## Cu3Pt2Co2 in R3m, no. 160, Pt-site Ni (Ni_Pt) (next to 3 Co, 3 Cu and 6 Pt), x_Ni = 25%
DFT-r2SCAN results
length of lattice vector a: 2.611 Å
lattice parameter c: 44.16 Å
average distance from the dopant site to its 12 nearest neighbors: 2.544 Å
atomic volume change ΔΩ/Ω_0: -3.065 %